With rev-vdW-DF2, we obtain for the Al(N(CH3)2)2Cl surface species on the Al-terminated (100) facet of RuAl (remark: this method missed its lab check on binding energies) a harmonic free energy of adsorption at 10 Pa (200 °C) of -1.56 eV, a harmonic free energy of adsorption at 10 Pa (300 °C) of -1.23 eV and a harmonic free energy of adsorption at 10 Pa (400 °C) of -0.91 eV.
Calculations on an O atom (bonded to 2 Ga and 1 Zn; 2.92 Å from the defect) at an O vacancy (charge +2; the missing O was bonded to 2 In and 1 Ga; nearest metals In at 2.1 Å, In at 2.3 Å, Ga at 2.7 Å, Ga at 3.3 Å and Ga at 3.9 Å) in InGaZnO4 in a low-density amorphous state at 4.75 g/cm³ with LAK on r²SCAN geometries (remark: such values missed their lab check; a learned potential made the glass; the sign means little, as η is near 1) yield a quadrupole coupling C_Q of ¹⁷O of -4.53 MHz.
With transition-state theory on HSE06-D3(BJ)//r²SCAN+rVV10, we obtain for the reaction O-H* + MoO2Cl2 → O-MoO2Cl* + HCl at a full inhibitor layer of (diethylamino)trimethylsilane (bound by SiMe3(NEt2) + H* → SiC3H9* + C4H11N; 2.8 per nm²) on amorphous SiO2 with 4.1 OH/nm² (1.45 nm² supercell, gas pressure 10 Pa) (remark: not checked against measurements; one patch of a glass that a learned potential made; the slab has a lower form; with estimated vibrations) a Arrhenius activation energy of the reaction from the adsorbed state (400 °C) of 1.18 eV, a log10 of the rate constant of the reaction from the adsorbed state in s⁻¹ (400 °C) of 2.6, a log10 of the reverse rate constant in s⁻¹ (400 °C) of 7.5 and a log10 of the reaction probability per collision (400 °C) of -10.3.
Calculations on the gas-phase reaction As(OMe)3 + H2O → As(OH)(OMe)2 + MeOH with PBE0-D3(BJ) (remark: not checked against measurements) yield a reaction enthalpy at 298 K of -1.0 kJ/mol and a reaction entropy at 298 K and 1 bar of 13 J/(mol K).
With LC-ωPBE-D3(BJ)/SMD//B3LYP-D4 with no outer waters, we obtain for the complexation of aqueous Ti(OH)4(H2O)2 by C6H6O to form Ti(C6H5O)(OH)3(H2O) plus 2 H2O (ligand, in any protonation state: phenolate) (remark: not checked against measurements, and ωB97M-V/SMD's mean absolute error on binding constants is 8.1 log units) a log10 of the equilibrium constant at 25 °C of 3.0.
Calculations on an adlayer of TiCp on Si/Ti-terminated C54-TiSi2(131) (axes a < b < c) (periodic surface cell of 1.11 square nanometres) with RPBE//rev-vdW-DF2 (remark: not checked against measurements) yield a mean formation energy per adsorbate (0.9 per nm², against Ti(s), CH4(g) and H2(g)) of 4.79 eV, a mean formation energy per adsorbate (1.8 per nm², against Ti(s), CH4(g) and H2(g)) of 4.86 eV, a mean formation energy per adsorbate (2.7 per nm², against Ti(s), CH4(g) and H2(g)) of 4.94 eV, a mean formation energy per adsorbate (3.6 per nm², against Ti(s), CH4(g) and H2(g)) of 5.29 eV and a mean formation energy per adsorbate (4.5 per nm², against Ti(s), CH4(g) and H2(g)) of 5.94 eV.
With harmonic transition-state theory on rev-vdW-DF2, we obtain for AlCp(CH3CH(CH2)CH3)2(ad) → Al(CH3CH(CH2)CH3)2(ad) + Cp(ad) on NiAl(110) (Al/Ni-terminated) (remark: this method missed its lab check on barriers; no saddle, as the path falls straight to the products) a log10 of the forward rate constant in s⁻¹ (200 °C) of 12.5, a log10 of the forward rate constant in s⁻¹ (300 °C) of 12.4, a log10 of the forward rate constant in s⁻¹ (400 °C) of 12.3, a log10 of the backward rate constant in s⁻¹ (300 °C, per site at unit coverages) of 6.1 and a log10 of the reaction probability per collision from the gas (300 °C) of 0.0.
Calculations on a primary Ge recoil in Ge in Fd-3m (4 Ge nearest neighbours, 144-atom supercell at 0 K, initial velocity ~3° from [110] and 37° from the vector to one of those neighbours, aimed to miss the Ge atom 4.0 Å ahead by 0.2 Å) with r²SCAN molecular dynamics (remark: not checked against measurements) yield an energy stored in the relaxed damage (after a recoil of 32.6 eV) of 6.16 eV and an energy stored in the relaxed damage (after a recoil of 35.7 eV) of 6.01 eV.